Computed values

A silicon substitutional on antimony (SiSb) in GeNaSb (P63mc, no. 186) (1 in 8) was studied in vdW-DF3-opt2 (remark: doubtful: it includes the strain energy of another functional's geometry), where its substitution energy E_sub equals 0.65 eV.
Within DFT-r2SCAN, the (001) surface of intermetallic Cu8Sn (I4/mmm, no. 139) (3.7 Å film) is found to have a WF of 4.50 eV.